Simulation summary

crystal	system	functional	remark	vertical charge transition level above the VBM of amorphous Si$_{3}$N$_{4}$ (charge 0 → -1) [eV]	lattice relaxation energy following the vertical 0 → -1 transition [eV]	vertical charge transition level above the VBM of amorphous Si$_{3}$N$_{4}$ (charge -1 → 0) [eV]	lattice relaxation energy following the vertical -1 → 0 transition [eV]	1D configuration coordinate offset ΔQ, charge states 0/-1 [amu^½ Å]
N dangling bond (backed by two Si) near the interface of SiO2 on Si3N4 (model 2)	d$_{int}$ = 1.2 Å (in a-Si$_{3}$N$_{4}$, from interface #2)	HSE06	one site in one model; this method missed its lab check; includes rebonding	2.82	1.26	-0.11	1.67	4.9